First-principles data

compound & space group & system & theory & remark & result \\
\hline
VRhZn & P4/nmm & (001) surface, ending in Zn over Rh & r²SCAN & - & work function 3.21 eV \\
TlNO3-III & Pnma & (011) surface, ending in O over N and O, from the bulk band edges & HSE06 & - & electron affinity 2.96 eV \\
Sr$_3$Mg$_2$Cu$_2$As$_4$(0001) surface & P$\bar{3}$m1 & Mg-terminated, with As beneath, from the bulk band edges & r²SCAN & - & electron affinity 2.20 eV \\
LuAsO$_4$(1 0 1) surface & I4$_1$/amd & Lu-terminated, with 2 O beneath & r²SCAN & - & outer atoms move out from slab middle (Lu) -0.35 Å \\
Cu3PO4 & P-3m1 & (10-12) surface, ending in 2 Cu (out of Cu2O2) over O, 2 O (out of Cu2O2) and Cu & r²SCAN & - & outer atoms move out from slab middle (Cu) -0.53 Å \\
SrCuScSe3 & P21/m & Mg on Sc's site, in the growth that favours it most & r2SCAN with HSE06 band edges & further charges may be stable & formation energy with Fermi level at valence band top (charge -1) 0.62 eV \\
Mg(NO$_3$)$_2$·2H$_2$O(1 0 0) surface & P2$_1$/c & O-terminated, with H beneath, from the bulk band edges & HSE06 & - & electron affinity 2.88 eV \\
HgCdS$_2$ & Pmn2$_1$ & native sulfur interstitial (S$_{i}$) & HSE06 & - & transition level above valence band (+3/+2) 0.22 eV; transition level below conduction band (+3/+2) 1.02 eV; transition level above valence band (+2/+1) 0.27 eV; transition level below conduction band (+2/+1) 0.97 eV; transition level above valence band (+1/0) 0.58 eV; transition level below conduction band (+1/0) 0.66 eV \\
Ag2PtF6 & R-3 & (10-11) surface, ending in F over Ag & r2SCAN+rVV10 & - & outer atoms move out from slab middle (F) -0.13 Å \\
tetragonal BaCu$_2$S$_2$(1 0 1) surface & - & terminated by half a layer of Ba, with Cu beneath & r²SCAN & - & surface energy 0.56 J/m² \\
Sc$_4$AgGaAl$_2$(10$\bar{1}$1) surface & R$\bar{3}$m & terminated by half a layer of Al, with Sc and Ga beneath & r²SCAN & - & work function 3.53 eV \\
ZnSe & - & vacancy-assisted diffusion of substitutional gallium on zinc sites, -1 charge state & CCSD(T) embedded in RPA+ & this method missed its lab check & migration barrier (in all three dimensions) 1.69 eV \\
Fe2GeO4 & I41/a & - & r2SCAN+U & - & formation energy -1.72 eV per atom \\
MgGa$_2$GeN$_4$(0 0 1) surface & I$\bar{4}$2m & terminated by half a layer of Ga, with 2 N beneath, from the bulk band edges & HSE06 & - & ionization energy 5.35 eV \\
CaMn$_2$Bi$_2$(1 0 $\bar{1}$) surface & P2$_1$/m & Bi-terminated, with Mn beneath & r²SCAN & - & work function 3.53 eV \\
SrGa$_2$As$_2$O$_7$ & R32 & vacancy on the oxygen sublattice (V$_{O}$), Wyckoff position 3b at (0, 0, 0.5) & r2SCAN with HSE06 band edges & further charges may be stable; The perfect crystal gains by a distortion that a defect or a carrier set off in another calculation, so it is probably unstable at 0 K, and these numbers are for the undistorted form & transition level above valence band (+2/0) 0.99 eV; transition level below conduction band (+2/0) 4.38 eV \\
YZnPO & R$\bar{3}$m & holmium-on-yttrium substitution (Ho$_{Y}$) & r2SCAN with HSE06 band edges & - & unpaired electrons outside 4f shells (charge 0) 0.00; unpaired electrons outside 4f shells (charge -1) 1 \\
LN-type ZnTiO$_3$ & - & aluminum-on-titanium substitution (Al$_{Ti}$) & r2SCAN with HSE06 band edges & further charges may be stable & emission width at 300 K (electron capture at charge 0) 0.62 eV \\
Heusler Ni$_2$NbAl(1 1 0) surface & - & Ni$_2$NbAl-terminated, with Ni$_2$NbAl beneath & r²SCAN & - & work function 4.33 eV \\
LaZnGa & P63/mmc & neutral Ga vacancy, Ga-rich & r²SCAN & Another defect let the crystal relax to a form that is 20 meV per atom lower, so the crystal is unstable at 0 K, and these numbers are for the undistorted form & unrelaxed formation energy 2.32 eV \\
Mg$_2$CdZn$_2$Se$_5$(0 1 0) surface & Imm2 & ZnSe-terminated, with CdSe beneath, from the bulk band edges & r2SCAN+rVV10 & - & ionization energy 6.12 eV \\
AlN & - & complex of a silicon-on-aluminum substitution and a zirconium-on-aluminum substitution (Si$_{Al}$–Zr$_{Al}$) & r²SCAN & the host may rearrange around Si_Al–Zr_Al(-2) & binding energy (positive if they attract) (Si_Al(-1) + Zr_Al(-1) → Si_Al–Zr_Al(-2)) 1.47 eV \\
15R-SiC & R3m & interstitial Si & r2SCAN with HSE06 band edges & further charges may be stable & zero phonon line (hole capture at charge +3) 1.43 eV; relaxation energy (hole capture at charge +3) 1.67 eV \\
2H-WSe$_2$ & - & tin-on-tungsten substitution (Sn$_{W}$) & r2SCAN+rVV10 with HSE06 band edges & - & zero phonon line (electron capture at charge 0) 0.95 eV; relaxation energy (electron capture at charge 0) 0.06 eV; emission peak if radiative (electron capture at charge 0) 0.89 eV; emission width at 300 K (electron capture at charge 0) 0.13 eV \\